Calculated properties

Task: estimate the r2SCAN+rVV10 result for hexagonal TaSi2(10-10) on tetragonal CaMoO4(112) (remark: this method failed a lab check: work of separation).
Answer: work of separation per unit area 1.27 J m-2

Q: What does r2SCAN+rVV10 give for MgO(110) covered by Os(0001)?
A: The interlayer distance at the interface is 2.17 Å.